Simulation summary

LaSm2Th4N7 [P63/mmc] by DFT-r2SCAN -> polarised reflectance contrast ΔR at 633 nm 21 points, CIELAB a* − b* 39
MgGe3Te4 [Cm] by r2SCAN+rVV10 -> theoretical density 5.84 g cm⁻³, signed distance to the hull of all other phases (positive above) 38 meV per atom, energy of cohesion 3.27 eV atom⁻¹